Au2 In1 Sn1 in I-4m2
functional: DFT (PBEsol)
remark: doubtful: the cell is unstable against strain in DFT
second-order elastic constant C11: 105.7 GPa
second-order elastic constant C12: 96.93 GPa
second-order elastic constant C13: 79.57 GPa
second-order elastic constant C33: 98.57 GPa
second-order elastic constant C44: -20.71 GPa

HfP2 in P6/mmm
functional: rev-vdW-DF2
remark: doubtful: the cell is unstable against strain in DFT
second-order elastic constant C11: 103.6 GPa
second-order elastic constant C12: 163.7 GPa
second-order elastic constant C13: 93.81 GPa
second-order elastic constant C33: 174.9 GPa
second-order elastic constant C44: 3.15 GPa

Zr2Pt2GeC in R3m
functional: DFT (PBEsol)
remark: doubtful: the cell is unstable against strain in DFT
second-order elastic constant C11: 211.8 GPa
second-order elastic constant C12: 152.0 GPa
second-order elastic constant C13: 121.2 GPa
second-order elastic constant C33: 247.4 GPa
second-order elastic constant C44: -76.83 GPa

Mn1 Na2 O2 in P-3m1
functional: DFT (PBEsol)
remark: doubtful: the cell is unstable against strain in DFT
second-order elastic constant C11: -233.7 GPa
second-order elastic constant C12: 398.4 GPa
second-order elastic constant C13: 8.91 GPa
second-order elastic constant C33: 70.65 GPa
second-order elastic constant C44: 3.11 GPa

Ag4 As4 Au3 Cu1 in I-42m
functional: MACE-MPA-0 (machine-learned potential)
second-order elastic constant C11: 84.67 GPa
second-order elastic constant C12: 68.51 GPa
second-order elastic constant C13: 80.53 GPa
second-order elastic constant C33: 128.5 GPa
second-order elastic constant C44: -1.22 GPa

Bi2 Br1 S4 Tm1 in P4/mmm
functional: MACE-MPA-0 (machine-learned potential)
remark: doubtful: the cell is unstable against strain in DFT
second-order elastic constant C11: 87.55 GPa
second-order elastic constant C12: 65.78 GPa
second-order elastic constant C13: 29.37 GPa
second-order elastic constant C33: 74.35 GPa
second-order elastic constant C44: -20.37 GPa

La1 N2 Sb1 Y1 in I4mm
functional: MACE-MPA-0 (machine-learned potential)
remark: doubtful: it relaxed to a cell whose proportions differ from the given one's by over 8%
second-order elastic constant C11: 39.52 GPa
second-order elastic constant C12: 71.79 GPa
second-order elastic constant C13: 60.42 GPa
second-order elastic constant C33: 106.1 GPa
second-order elastic constant C44: -13.35 GPa

CsIBr2 in P63/mmc
functional: SevenNet-l3i5 (machine-learned potential)
second-order elastic constant C11: 5.94 GPa
second-order elastic constant C12: 3.77 GPa
second-order elastic constant C13: 4.87 GPa
second-order elastic constant C33: 9.44 GPa
second-order elastic constant C44: 0.21 GPa

Co3 Ni2 in I4/mmm
functional: EAM (force field)
second-order elastic constant C11: 153.1 GPa
second-order elastic constant C12: 180.2 GPa
second-order elastic constant C13: 157.4 GPa
second-order elastic constant C33: 189.7 GPa
second-order elastic constant C44: 113.0 GPa

AuBiO4 in I-4
functional: DFT (PBEsol)
remark: doubtful: the cell is unstable against strain in DFT
second-order elastic constant C11: 80.56 GPa
second-order elastic constant C12: -11.90 GPa
second-order elastic constant C13: 28.93 GPa
second-order elastic constant C33: 42.67 GPa
second-order elastic constant C44: 7.14 GPa

NbZrTa2Si2 in I4mm
functional: PET-OMAD-S (machine-learned potential)
second-order elastic constant C11: 195.7 GPa
second-order elastic constant C12: 199.7 GPa
second-order elastic constant C13: 102.5 GPa
second-order elastic constant C33: 326.5 GPa
second-order elastic constant C44: 76.12 GPa

Li1 Na1 S2 in P-6m2
functional: SevenNet-l3i5 (machine-learned potential)
second-order elastic constant C11: 38.99 GPa
second-order elastic constant C12: 36.44 GPa
second-order elastic constant C13: 1.19 GPa
second-order elastic constant C33: 101.9 GPa
second-order elastic constant C44: -6.10 GPa

Ge1 Mg1 N2 in P6_3/mmc
functional: DFT (PBEsol)
remark: doubtful: the cell is unstable against strain in DFT
second-order elastic constant C11: 123.2 GPa
second-order elastic constant C12: 43.66 GPa
second-order elastic constant C13: 46.23 GPa
second-order elastic constant C33: 321.3 GPa
second-order elastic constant C44: -36.47 GPa

Cu2 Mg1 Te2 in R-3m
functional: PET-OMAD-S (machine-learned potential)
second-order elastic constant C11: 91.47 GPa
second-order elastic constant C12: 41.91 GPa
second-order elastic constant C13: 34.94 GPa
second-order elastic constant C33: 128.4 GPa
second-order elastic constant C44: 0.32 GPa

Co1 Ni1 Zn2 in P4/mmm
functional: SevenNet-0 (machine-learned potential)
remark: doubtful: it relaxed to a cell whose proportions differ from the given one's by over 8%
second-order elastic constant C11: 274.6 GPa
second-order elastic constant C12: 69.34 GPa
second-order elastic constant C13: 158.4 GPa
second-order elastic constant C33: 196.1 GPa
second-order elastic constant C44: 95.30 GPa

As1 Ga1 N3 Sb3 in P3m1
functional: HSE12s
remark: doubtful: the cell is unstable against strain in DFT
second-order elastic constant C11: 45.80 GPa
second-order elastic constant C12: 11.22 GPa
second-order elastic constant C13: 8.83 GPa
second-order elastic constant C33: 11.82 GPa
second-order elastic constant C44: -4.55 GPa

In1 Rh2 Ti1 in P4/mmm
functional: DFT (PBEsol)
remark: doubtful: the cell is unstable against strain in DFT
second-order elastic constant C11: 202.5 GPa
second-order elastic constant C12: 222.3 GPa
second-order elastic constant C13: 160.1 GPa
second-order elastic constant C33: 237.7 GPa
second-order elastic constant C44: 74.08 GPa

Ga2 La1 Ru2 in I4/mmm
functional: PET-OMAD-S (machine-learned potential)
remark: doubtful: it relaxed to a cell whose proportions differ from the given one's by over 8%
second-order elastic constant C11: 115.2 GPa
second-order elastic constant C12: 109.8 GPa
second-order elastic constant C13: 99.33 GPa
second-order elastic constant C33: 134.9 GPa
second-order elastic constant C44: -10.09 GPa

CsCl-type MgLa
functional: PET-OMAD-S (machine-learned potential)
second-order elastic constant C11: 32.69 GPa
second-order elastic constant C12: 33.76 GPa
second-order elastic constant C44: 27.82 GPa

In1 Na2 Pb1 in F-43m
functional: PET-OMAD-S (machine-learned potential)
second-order elastic constant C11: 22.20 GPa
second-order elastic constant C12: 24.39 GPa
second-order elastic constant C44: 8.68 GPa

Cl6 Cs1 Na1 W1 in P312
functional: SevenNet-0 (machine-learned potential)
second-order elastic constant C11: 13.30 GPa
second-order elastic constant C12: 9.92 GPa
second-order elastic constant C13: 6.92 GPa
second-order elastic constant C33: 13.84 GPa
second-order elastic constant C44: 4.77 GPa

Cl2 Cs1 Cu1 in P4/nmm
functional: DFT (PBEsol)
remark: doubtful: the cell is unstable against strain in DFT
second-order elastic constant C11: 35.02 GPa
second-order elastic constant C12: 42.34 GPa
second-order elastic constant C13: 8.64 GPa
second-order elastic constant C33: 41.71 GPa
second-order elastic constant C44: 4.87 GPa

Ba1 Mg1 O2 in P4/nmm
functional: PET-OMat-S (machine-learned potential)
remark: doubtful: the cell is unstable against strain in DFT
second-order elastic constant C11: 91.92 GPa
second-order elastic constant C12: 161.3 GPa
second-order elastic constant C13: 41.21 GPa
second-order elastic constant C33: 155.9 GPa
second-order elastic constant C44: 38.71 GPa

F6 Fr3 Y1 in I4/m
functional: PET-MAD-S 1.6+D3(BJ) (machine-learned potential)
second-order elastic constant C11: 37.00 GPa
second-order elastic constant C12: 28.57 GPa
second-order elastic constant C13: 17.92 GPa
second-order elastic constant C33: 60.25 GPa
second-order elastic constant C44: -3.28 GPa

Al3 Ga2 Zr1 in P-4m2
functional: HSE06 hybrid DFT
remark: doubtful: the cell is unstable against strain in DFT
second-order elastic constant C11: 140.2 GPa
second-order elastic constant C12: 32.18 GPa
second-order elastic constant C13: 62.98 GPa
second-order elastic constant C33: 210.5 GPa
second-order elastic constant C44: -29.98 GPa

PtCuAgSb in F-43m
functional: DFT (PBEsol)
remark: doubtful: the cell is unstable against strain in DFT
second-order elastic constant C11: 127.4 GPa
second-order elastic constant C12: 145.1 GPa
second-order elastic constant C44: 34.69 GPa

CaCoF6 in R-3m
functional: DFT (PBEsol)
remark: doubtful: the cell is unstable against strain in DFT
second-order elastic constant C11: 49.85 GPa
second-order elastic constant C12: 74.30 GPa
second-order elastic constant C13: 57.81 GPa
second-order elastic constant C33: 163.8 GPa
second-order elastic constant C44: 23.45 GPa

K1 Na1 S1 Se1 in P3m1
functional: DFT (PBEsol)
remark: doubtful: the cell is unstable against strain in DFT
second-order elastic constant C11: 36.38 GPa
second-order elastic constant C12: 30.49 GPa
second-order elastic constant C13: -0.90 GPa
second-order elastic constant C33: 57.29 GPa

Ta2TiWC3 in R3m
functional: PET-OMat-S (machine-learned potential)
second-order elastic constant C11: 438.4 GPa
second-order elastic constant C12: 150.3 GPa
second-order elastic constant C13: 187.6 GPa
second-order elastic constant C33: 416.9 GPa
second-order elastic constant C44: -11.33 GPa

InAu2Al in P4/mmm
functional: PET-OMat-S (machine-learned potential)
remark: doubtful: the cell is unstable against strain in DFT
second-order elastic constant C11: 67.05 GPa
second-order elastic constant C12: 82.00 GPa
second-order elastic constant C13: 60.68 GPa
second-order elastic constant C33: 75.55 GPa
second-order elastic constant C44: -25.60 GPa

LaAgCdSb2 in P3m1
functional: PET-OMat-S (machine-learned potential)
remark: doubtful: the cell is unstable against strain in DFT
second-order elastic constant C11: 80.82 GPa
second-order elastic constant C12: 33.27 GPa
second-order elastic constant C13: 32.49 GPa
second-order elastic constant C33: 72.81 GPa
second-order elastic constant C44: -4.56 GPa

B1 C2 Hg2 in I4/mmm
functional: PET-OMat-S (machine-learned potential)
second-order elastic constant C11: 140.4 GPa
second-order elastic constant C12: 82.66 GPa
second-order elastic constant C13: 42.13 GPa
second-order elastic constant C33: 102.1 GPa
second-order elastic constant C44: 25.21 GPa